DFT results

| crystal | system | theory | remark | result |
|---|---|---|---|---|
| methylated amorphous SiO2 (a model of SiOCH), with 2.8 Si-CH3 and 1.4 OH per nm², carrying the product of O-H* + Ru(dmbd)(CO)3 → O-Ru(CO)3(dmbd·H)* | reaction Ru(CO)3(dmbd·H)* + H2 → RuH(CO)3(dmbd·H)* + H* (with that H on an atom that held the fragment), surface cell area 1.45 nm² | rev-vdW-DF2//r2SCAN+rVV10 | not checked against measurements; one patch of a glass that a learned potential made; the slab may have a lower form | activation energy E<sub>a</sub> referenced to the adsorbed state 1.24 eV; saddle-point energy relative to the isolated reactants 1.16 eV; reaction energy from the separated reactants to the adsorbed products 0.48 eV |
| Cl-covered Si(001)-2×1 | reaction Si2H6(g) + Cl* → SiH3* + SiH3Cl(g) (exchange with a surface group; the two bonds swap partners) at a surface Si atom, 2.36 nm² supercell | r2SCAN+rVV10 | not checked against measurements | E<sub>a</sub> (relative to the adsorbed state) 2.37 eV; energy of the transition state above the separated reactants 2.16 eV; E<sub>b</sub>,rev referenced to the adsorbed products 2.35 eV |